Calculated properties

| formula | space group | case | functional | remark | result |
|---|---|---|---|---|---|
| Ba2Mg3In4Al | P-4m2 | Pb substituting for In (site 3 of 3), 1 in 16 | LDA | - | DOS near EF (about ±0.4 eV) 0.433 states/eV per atom |
| alpha-arsenic | - | isolated sheet, 2-layer | r2SCAN+D4 | doubtful | cleaving energy 0.3 J m⁻² |
| BaSi2 | P6/mmm | - | r²SCAN | - | DOS near EF (about ±0.4 eV) 0.519 states/eV per atom |
| BaGeAs | - | thin film exposing the (11-20) face, film thickness ~9 Å | r²SCAN | - | DOS near EF (about ±0.2 eV) 0.340 states/eV per atom |
| MoCuAl4 | P4/mmm | substitutional W impurity at the Mo site (W_Mo), 1 in every 4 substituted | r²SCAN | - | a-axis lattice constant 3.950 Å; unit-cell edge length c 6.545 Å; mean dopant–neighbour distance over the 8 closest atoms 2.646 Å; relative change in volume per atom 0.036 % |
| HfGeSi2O8 | Cmm2 | N substituting for O (next to 1 Ge, 1 Hf and 1 Si), 1 in 16 | HSE06 | - | a-axis lattice constant 6.108 Å; lattice constant b 6.307 Å; unit-cell edge length c 5.816 Å; mean dopant–neighbour distance over the 3 closest atoms 1.950 Å; relative change in volume per atom 0.491 % |
| SrRu2Ga5 | C2/m | - | r²SCAN | - | computed E_gap 0.0 eV |
| MgPt2Ga | Fmmm | - | r2SCAN+rVV10 | - | DOS near EF (about ±0.4 eV) 0.223 states/eV per atom |
| CdGaSbSe | R3m | (11-20)-oriented surface, t_film = 10.8 Å | HSE06 | - | E_surf 0.4 J m⁻² |
| CsNa2TaSe3S | Cm | - | PBEsol | - | directional harmonic mean hole mass ⟨1/mh*⟩⁻¹ 1.019 m0; GH 6.13 GPa; modulus of elasticity (Hill average) 16.30 GPa; frequency of the highest optical mode at Γ in the computed cell 415.5 cm^-1; mixing enthalpy with respect to I-42m CsNa2TaS4 and I-42m CsNa2TaSe4 -1.138 meV atom⁻¹; Hill-averaged Poisson ratio 0.330 |
| VPdAu | I4mm | (110) surface, 5.8 Å film | r²SCAN | - | DOS near EF (about ±0.2 eV) 0.854 states/eV per atom |
| Y2CuS2Te2O14 | P-1 | - | HSE06 | doubtful | computed largest eigenvalue gap in the neighborhood of the Fermi level 4.122 eV |
| TiNbNi2Zn2 | - | thin film exposing the (10-10) face, thickness ≈ 15 Å, Co substituted for the outermost Ni | HSE06 | doubtful | work function Φ 4.6 eV |
| Co5Pd4Ni3 | Cm | neutral Ni vacancy (V_Ni) (site 1 of 3), 36-atom cell, μi = μi(pure element) | r²SCAN | doubtful: it includes the strain energy of another functional's geometry | E_form 1.3 eV |
| ScAg5 | Amm2 | - | r²SCAN | - | DOS near EF (about ±0.4 eV) 0.512 states/eV per atom |
| YAuCuSi2 | I-4m2 | (100)-oriented surface, t_film = 12.1 Å | HSE06 | doubtful: it includes the strain energy of another functional's geometry | E_surf 1.5 J m⁻² |